Simulation summary

Compound; System; Functional; Remark; Result
reaction IrO(Cp)* → IrO* + (Cp)* on Ir(211); -; r2SCAN+rVV10//rev-vdW-DF2; this method puts whole depositions too far uphill; ΔE of reaction with adsorbates at infinite separation -1.02 eV
RuH(PF₃)(a) → Ru(PF₃)(a) + H(a) on the Ru(0001) facet; -; optB88-vdW//rev-vdW-DF2; "this method puts whole depositions too far uphill; a bond is so stretched that an adsorbate may be little more than its pieces; a ligand is bound by another atom than usual"; ΔE of reaction with adsorbates at infinite separation -0.16 eV
Si(111), with one H on each top Si atom; "etch step (*Si)SiH3 + H(g) → *Si• + SiH4(g) (H• breaking the last Si-Si back bond; once the site has reacted with 2 H2), 1.15 nm² cell"; HSE06-D3(BJ)//r2SCAN+rVV10; "not checked against measurements; its electronic state is in doubt"; "reaction energy from the separated reactants to the adsorbed products, before desorption -1.84 eV; desorption energy of the volatile product 0.32 eV"
bond-breaking step CH₃CH₂OH* → CH₃CH₂O* + H* on fluorine-precovered molybdenum (110), 10.7 F nm⁻²; A = 1.12 nm²; r2SCAN+rVV10//rev-vdW-DF2; "not checked against measurements; the layer has a lower arrangement that the search missed"; ΔE of reaction with adsorbates at infinite separation -1.24 eV
reaction Al(dmap)(CH3)* → Al(CH3)* + dmap* on Cu(111); dmap: 1-dimethylamino-2-propoxide; r2SCAN+rVV10//rev-vdW-DF2; this method puts whole depositions too far uphill; ΔE of reaction with adsorbates at infinite separation 0.84 eV
Al(CH₃)₃ + RhCl(PF₃)₂ → Al(CH₃)₃Cl + Rh(PF₃)₂ reaction with all species adsorbed on Al/Rh-terminated RhAl(110); -; RPBE//rev-vdW-DF2; "this method puts whole depositions too far uphill; a pose with a barely broken bond is lower"; ΔE of reaction with adsorbates at infinite separation -0.29 eV
AlH₂(N(CH₃)₂)(a) → AlH(N(CH₃)₂)(a) + H(a) on NiAl (110) with Al/Ni termination; -; r2SCAN+rVV10//rev-vdW-DF2; this method puts whole depositions too far uphill; ΔE of reaction with adsorbates at infinite separation -0.06 eV
conversion of CH* + O* to OH* + C* on the W(110) slab; -; rev-vdW-DF2; not checked against measurements; ΔE of reaction with adsorbates at infinite separation 1.39 eV
hydroxylated monoclinic ZrO₂(1̄11) with 4.5 bridging OH nm⁻²; "reaction [C4H9S]* + Ru(EtCp)2 → EtCp* + [C4H9S]Ru(EtCp)* (Ru(EtCp)2 = bis(ethylcyclopentadienyl)ruthenium) at a full inhibitor layer of butanethiol (bound by BuSH + OH* → C4H9S* + H2O; 3.0 per nm²), less one molecule per cell,, supercell area of 1.33 nm²"; optB88-vdW//r2SCAN+rVV10; not checked against measurements; ΔE, separated reactants → adsorbed products 0.40 eV
OH-terminated amorphous Al₂O₃ (7.2 OH nm⁻²); reaction Ru(chd)(CO)3 → Ru(chd)(CO)2* + CO (Ru(chd)(CO)3 = tricarbonyl(1,3-cyclohexadiene)ruthenium), supercell area of 1.11 nm²; optB88-vdW//r2SCAN+rVV10; "not checked against measurements; one patch of a glass that a learned potential made; other bonds change too; the slab has a lower form"; "ΔE, separated reactants → adsorbed products -0.12 eV; ΔEr for non-interacting reactants going to non-interacting products 0.18 eV; E_des of the gaseous product 0.30 eV"
reaction Cu(P(CH3)3)(acac)* + H* → Cu(P(CH3)3)* + Hacac* on Al-terminated θ-CuAl2(001); Hacac: acetylacetone (enol), acac: acetylacetonate; RPBE//rev-vdW-DF2; "this method puts whole depositions too far uphill; a bond is so stretched that an adsorbate may be little more than its pieces"; ΔE of reaction with adsorbates at infinite separation -0.11 eV
OH-terminated amorphous SiO₂ (4.1 OH nm⁻²); reaction OH* + iPrOH → OiPr* + H2O (iPrOH = isopropanol), supercell area of 1.45 nm²; ωB97M-V//r2SCAN+rVV10 with a CCSD(T) cluster correction; "not checked against measurements; one patch of a glass that a learned potential made; the gaseous product is hardly bound there; the slab has a lower form"; ΔE, separated reactants → adsorbed products -0.19 eV
porous organosilicate glass (SiCOH) with two methyl groups to three Si (modelled as Si27C18O45H54); reaction Si-O + HBr → Si-Br + H-O of one molecule with one Si-O bond, at one 1.64 Å bond picked for a low transition state, with the attacked Si bonded to 3 O and 1 C, and the leaving O to 2 Si at an angle of 128° to the bond; r2SCAN on r2SCAN+rVV10 geometries; "the same calculation in r2SCAN+rVV10 missed its lab check on reaction energies; the glass is a bond-switching model"; overall reaction energy from the free gas molecule and guest-free glass to the product (negative if downhill) -0.02 eV
Al(CH₃CH(CH₂)CH₃)2F* → Al(CH₃CH(CH₂)CH₃)2* + F* on the Al/Co-terminated CoAl(110) surface; -; optB88-vdW//rev-vdW-DF2; this method puts whole depositions too far uphill; ΔE of reaction with adsorbates at infinite separation 0.51 eV
the reaction CH3CHCH* → CH3CCH* + H* on Si-terminated tetragonal MoSi2(112); -; RPBE//rev-vdW-DF2; not checked against measurements; ΔE of reaction with adsorbates at infinite separation 0.46 eV
the reaction Al(CH3CH(CH2)CH3)(MeCp)* → Al(MeCp)* + CH3CH(CH2)CH3* on Al/Sc-terminated Al3Sc(111); -; r2SCAN+rVV10//rev-vdW-DF2; this method puts whole depositions too far uphill; ΔE of reaction with adsorbates at infinite separation -0.31 eV
Rh(C₂H₄)₂(ads) → Rh(C₂H₄)(ads) + C₂H₄(ads) on Rh(211); -; rev-vdW-DF2; "this method puts whole depositions too far uphill; a pose with a barely broken bond is lower"; ΔE of reaction with adsorbates at infinite separation -0.41 eV
elementary step Mo(NH₂)I₄* → Mo(NH₂)I₃* + I* on β-Mo₂N(001) (Mo/N termination); -; rev-vdW-DF2; "this method puts whole depositions too far uphill; the program warned about an electronic state; close to its periodic image, so may depend on the cell's size"; ΔE of reaction with adsorbates at infinite separation -1.31 eV
a-SiC:H with 42 at.% H (modeled as Si₄₀C₄₄H₆₀); reaction Si-CH3 + HF → Si-F + CH4 of one molecule with one Si-CH3 bond, attack at Si in 4-fold C coordination, breaking a typical 1.88 Å bond to C, which has 3 H and 1 Si nearest neighbors and bond angles of 106°, 108° and 120° with that bond; r2SCAN+rVV10; "this method missed its lab check on reaction energies; the glass is a bond-switching model"; reaction energy E_rxn (w.r.t. the isolated molecule and bare glass, by-product outgassed, negative if downhill) -1.72 eV
the reaction SiCl3N(CH3)2* → SiCl2N(CH3)2* + Cl* on Ru/Si-terminated CsCl-type RuSi(110); -; r2SCAN+rVV10//rev-vdW-DF2; not checked against measurements; ΔE of reaction with adsorbates at infinite separation -0.81 eV
the reaction SiH3N(CH3)2* → SiH2N(CH3)2* + H* on Si-terminated ZrSi2(021) (axes c < a < b); -; RPBE//rev-vdW-DF2; not checked against measurements; ΔE of reaction with adsorbates at infinite separation -1.13 eV
amorphous MoO3 with 4.1 OH per nm² (a model of molybdenum's native oxide); "reaction [C4H9O3P]H* + HfCl4 → [C4H9O3P]HfCl3* + HCl at a full inhibitor layer of butylphosphonic acid (bound by BuPO3H2 + OH* → PC4H10O3* + H2O; 3.4 per nm²), less one molecule per cell,, 1.46 nm² cell"; HSE06-D3(BJ)//r2SCAN+rVV10; "not checked against measurements; one patch of a glass that a learned potential made; the reference layer relaxed to a lower form"; ΔE, separated reactants → adsorbed products -1.39 eV
the reaction SiBrCl* → SiBr* + Cl* on Si-terminated Mo3Si(110); -; optB88-vdW//rev-vdW-DF2; not checked against measurements; ΔE of reaction with adsorbates at infinite separation 0.10 eV
amorphous Ta2O5 with 4.7 OH per nm²; reaction Mo(CO)6 → Mo(CO)5* + CO, 1.27 nm² cell; HSE06-D3(BJ)//r2SCAN+rVV10; "not checked against measurements; one patch of a glass that a learned potential made; the slab has a lower form"; "ΔE, separated reactants → adsorbed products -0.45 eV; ΔEr for non-interacting reactants going to non-interacting products -0.10 eV; E_des of the gaseous product 0.35 eV"
Ta(NH₃)F₅_ads → Ta(NH₂)(HF)F₄_ads on TaN(101̄1) (ε phase, N surface termination); -; optB88-vdW//rev-vdW-DF2; this method puts whole depositions too far uphill; ΔE of reaction with adsorbates at infinite separation 1.14 eV
cleavage of surface-bound SiCl₃N(C(CH₃)(NCH₃))(CH₃) into SiCl₂N(C(CH₃)(NCH₃))(CH₃) and Cl adsorbates on MnP-type RhSi(011) with silicon termination (lattice constants b < a < c); -; rev-vdW-DF2; "not checked against measurements; a lower, chelated state may have been missed"; ΔE of reaction with adsorbates at infinite separation -1.75 eV
fluorine-terminated bixbyite-type In₂O₃(111) with a F surface density of 3.4 nm⁻²; ligand transfer F* + Sn(acac)2 → acac* + SnF(acac), which hands acac to a top In atom (originally bonded to 3 O and 3 F), cell area 1.78 nm²; rev-vdW-DF2//r2SCAN+rVV10; "not checked against measurements; the product has a lower form"; "energy change of reaction, separated reactants to products after desorption 0.02 eV; desorption energy of the volatile product 1.41 eV"
amorphous phase of HfO₂; reaction Hf-O + NH3 → Hf-NH2 + H-O of one molecule with one Hf-O bond, for one 3.55 Å bond chosen for a low-energy transition state, attacked Hf bonded to 6 O, leaving O bonded to 3 Hf at 85°, 95° and 126° to that bond; r2SCAN on r2SCAN+rVV10 geometries; "the same calculation in r2SCAN+rVV10 missed its lab check on reaction energies; a learned potential made the glass; other bonds change too; the search is unsure in glasses with a metal; the attacked bond doesn't fully break; counted from a lower form of the glass"; overall reaction energy from the free gas molecule and guest-free glass to the product (negative if downhill) 0.66 eV
RuCl₂(ads) → RuCl(ads) + Cl(ads) on Al-terminated RuAl(100); -; rev-vdW-DF2; this method puts whole depositions too far uphill; ΔE of reaction with adsorbates at infinite separation -0.54 eV
amorphous TiO2 with 4.1 OH per nm²; "reaction Ru(tmm)(CO)3 → Ru(tmm)(CO)2* + CO (Ru(tmm)(CO)3 = tricarbonyl(trimethylenemethane)ruthenium) at a full inhibitor layer of pyridine (bound by pyridine + H* → C5H6N*; 1.4 per nm²), 1.46 nm² cell"; r2SCAN+rVV10; "not checked against measurements; one patch of a glass that a learned potential made; the reference layer relaxed to a lower form"; ΔE, separated reactants → adsorbed products 0.42 eV
the reaction Co(EtCp)* → Co* + (EtCp)* on Si-terminated CoSi2(111); -; optB88-vdW//rev-vdW-DF2; this method puts whole depositions too far uphill; ΔE of reaction with adsorbates at infinite separation 1.07 eV
BPSG oxide with atomic ratios B/Si = 3/14 and P/Si = 2/14 (simulation cell Si₂₈B₆P₄O₇₅); reaction B-O + HCl → B-Cl + H-O of one molecule with one B-O bond, one scissile bond (1.37 Å, chosen for a low TS), attacked B center bound to 3 O, leaving-group O to 1 B and 1 Si at 127° to the scissile bond; r2SCAN on r2SCAN+rVV10 geometries; "the same calculation in r2SCAN+rVV10 missed its lab check on reaction energies; the glass is a bond-switching model; the attacked bond doesn't fully break"; overall reaction energy from the free gas molecule and guest-free glass to the product (negative if downhill) 0.33 eV